First-principles data

Q: What does DFT (r2SCAN) give for IrHo₆O₁₂ (R3̄, rhombohedral)?
A: The free path beyond which half of the heat is carried at 300 K by the Boltzmann equation in r2SCAN is 48.9 nm and the share of the heat-carrying phonons' scattering that is by four-phonon collisions at 300 K by the Boltzmann equation in r2SCAN is 7.8 %.

Task: estimate the r²SCAN+rVV10 result for InLaSb₂ (P2₁/m, monoclinic).
Answer: density 7.04 g/cm³, energy above competing phases 24 meV/atom, cohesive energy 3.95 eV/atom and states at Fermi level 0.21 per eV per atom

Q: What does r²SCAN+U give for Ti₂Cr₂O₇ (P1̄, triclinic)?
A: The bulk modulus is 202 GPa.

Q: What does r²SCAN+U give for VSmO₄ (P2₁/c, monoclinic) (remark: 4f levels left out)?
A: The calculated least direct gap is 3.90 eV.

Q: What does r²SCANh give for LaHSe (P63/mmc)?
A: The calculated least direct gap is 3.09 eV, the density is 6.13 g/cm³ and the energy above competing phases is -104 meV/atom.

Task: estimate the DFT (r2SCAN) result for Cu₇Mn (C2/m, monoclinic).
Answer: formation energy -0.02 eV/atom

Q: What does DFT (r2SCAN) give for the (110) surface plane of Hf₅Te₄ (I4/m, tetragonal)?
A: The work function is 3.47 eV.

Q: What does r²SCAN+rVV10 give for the (001) surface of AgTiO(AsO4) (Pna21)?
A: The surface energy is 0.87 J/m2.

Task: estimate the r²SCAN+rVV10 result for the (100) surface of InAl4As5 (I-4m2).
Answer: surface energy 0.91 J/m2

Task: estimate the r²SCAN+U result for AuCu₃O₂ (R3̄m, rhombohedral) (temperature: 300).
Answer: lattice thermal conductivity in its best direction at 300 K by the Boltzmann equation in r2SCAN+U 3.00 W/(m K), mean lattice thermal conductivity with one isotope of each element at 300 K by the Boltzmann equation in r2SCAN+U 2.70 W/(m K), share of the heat-carrying phonons' scattering that is by four-phonon collisions at 300 K by the Boltzmann equation in r2SCAN+U 27.4 %, free path beyond which half of the heat is carried at 300 K by the Boltzmann equation in r2SCAN+U 5.0 nm, lattice thermal conductivity along a at 300 K by the Boltzmann equation in r2SCAN+U 3.00 W/(m K) and lattice thermal conductivity along b at 300 K by the Boltzmann equation in r2SCAN+U 3.00 W/(m K)

Q: What does strained cells' stresses (r²SCAN) give for InBiTe (Pnma, orthorhombic) (temperature: 600, bands: hse06, carriers: electrons, doping: 19)?
A: The longitudinal modulus, as AMSET was given it is 38 GPa.

Task: estimate the hybrid DFT (HSE06) result for Al₄HfC₄ (R3̄m, rhombohedral) (temperature: 300).
Answer: lattice thermal conductivity in its best direction at 300 K by the Boltzmann equation in HSE06 26.69 W/(m K), mean lattice thermal conductivity with one isotope of each element at 300 K by the Boltzmann equation in HSE06 21.16 W/(m K), share of the heat-carrying phonons' scattering that is by four-phonon collisions at 300 K by the Boltzmann equation in HSE06 3.2 %, free path beyond which half of the heat is carried at 300 K by the Boltzmann equation in HSE06 33.5 nm, lattice thermal conductivity along a at 300 K by the Boltzmann equation in HSE06 26.69 W/(m K) and lattice thermal conductivity along b at 300 K by the Boltzmann equation in HSE06 26.69 W/(m K)

Q: What does r²SCAN+rVV10 give for Sr2HfSe4 (Pbam)?
A: The shear modulus is 27 GPa and the Young's modulus is 70 GPa.

Task: estimate the DFT (r2SCAN) result for Zr₅Ge₃ (P6₃/mcm, hexagonal).
Answer: shear modulus 80 GPa and Young's modulus 198 GPa

Q: What does DFT (r2SCAN) give for Mo₇Mn₂Zn₃Mg₃ON₁₄ (P3m1, trigonal) (temperature: 300)?
A: The share of the heat-carrying phonons' scattering that is by four-phonon collisions at 300 K by the Boltzmann equation in r2SCAN is 10.9 %, the free path beyond which half of the heat is carried at 300 K by the Boltzmann equation in r2SCAN is 20.1 nm and the rise in the lattice thermal conductivity in r2SCAN at 300 K with one isotope of each element is 19.3 %.

Task: estimate the r²SCAN+rVV10 result for In₅As₃Se₃ (Pmm2, orthorhombic).
Answer: free path beyond which half of the heat is carried at 300 K by the Boltzmann equation in r2SCAN 36.7 nm, mean lattice thermal conductivity with one isotope of each element at 300 K by the Boltzmann equation in r2SCAN 3.28 W/(m K) and share of the heat-carrying phonons' scattering that is by four-phonon collisions at 300 K by the Boltzmann equation in r2SCAN 32.6 %

Task: estimate the DFT (r2SCAN) result for TaHfCAs (P6₃mc, hexagonal).
Answer: bulk modulus 208 GPa

Task: estimate the hybrid DFT (HSE06) result for Ir₂YO₆ (P3̄1m, trigonal).
Answer: calculated least direct gap 0.89 eV

Q: What does r²SCAN+U give for the (100) surface of Zn5Ni2O9 (I41/acd) (no spin)?
A: The surface energy is 0.99 J/m2.

Q: What does DFT (PBEsol) give for the (101̄5) surface plane of Ti₅PS₄ (P6̄m2, hexagonal)?
A: The surface energy is 1.67 J/m2.

Task: estimate the r²SCAN+U+rVV10 result for V₂B₃N₂F₇ (P6̄c2, hexagonal) (remark: the magnetic order is undecided).
Answer: net magnetic moment 0.00 μB/atom

When GeTe (R3m) is measured, the refractive index is 6.
Task: estimate the HSE06, on the structure from r²SCAN+D4, of the electrons alone, at long wavelengths result for GeTe (Cmc2₁, orthorhombic).
Answer: birefringence in HSE06 2.377 and refractive index in HSE06 3.675

Q: What does hybrid DFT (HSE06) give for Li8Cu8B9C30N9I16 (P2)?
A: The calculated least direct gap is 0.92 eV and the calculated band gap with spin-orbit coupling is 0.92 eV.

Q: What does hybrid DFT (HSE06) give for SrMgBiH (P4/nmm) (remark: with a line 99% as strong at 692 cm⁻¹)?
A: The frequency of the strongest infrared line in HSE06 is 749 cm⁻¹.

Q: What does r²SCAN+rVV10 give for In₂Bi₂Se₅ (P3̄m1, trigonal)?
A: The plasma frequency along a is 1.75 eV, the plasma frequency along b is 1.75 eV, the plasma frequency along c is 1.01 eV and the highest plasma frequency of any direction is 1.75 eV.

Q: What does OFR2 give for VCoAs (F-43m)?
A: The largest atomic moment is 0.98 μB, the magnetisation is 0.28 T, the size of the spin polarisation at Fermi level is 100 % and the lead of parallel spins over the best other order is 48 meV per magnetic atom.

Q: What does r²SCAN+rVV10 give for Y₂S₃ (Pbcn, orthorhombic)?
A: The net magnetic moment is 0.00 μB/atom.

Q: What does r²SCAN+rVV10 give for V₅K₃O₁₄ (P1̄, triclinic)?
A: The formation energy is -2.53 eV/atom.

Q: What does the Boltzmann equation for a metal (on r²SCAN's electron-phonon coupling, with PBEsol's spin-orbit correction) give for CrTaB₂ (Amm2, orthorhombic) (spin-orbit: if heavy)?
A: The phonon-limited resistivity at 300 K is 28.70 μΩ cm, the phonon-limited resistivity at 300 K along the best direction in r2SCAN, with any correction for spin-orbit coupling is 23.62 μΩ cm, the ratio of the highest to the lowest resistivity by direction in r2SCAN, with any correction for spin-orbit coupling is 1.77, the mean free path of electrons at 300 K in r2SCAN, with any correction for spin-orbit coupling is 3.8 nm, the Drude lifetime of the electrons at 300 K in r2SCAN, with any correction for spin-orbit coupling is 7.3 fs and the resistivity at 300 K of a square wire 8 nm wide in r2SCAN, with any correction for spin-orbit coupling is 33.0 μΩ cm.

Task: estimate the hybrid DFT (HSE06) result for Na₄LiC₂N₇ (I4/mmm, tetragonal).
Answer: calculated band gap 4.23 eV

Task: estimate the DFT (r2SCAN) result for In₂Si₂O₇ (C2/m, monoclinic).
Answer: net magnetic moment 0.00 μB/atom

Task: estimate the DFT (r2SCAN) result for the (10-11) surface of Rh3Sn2Bi (P6/mmm).
Answer: work function 4.57 eV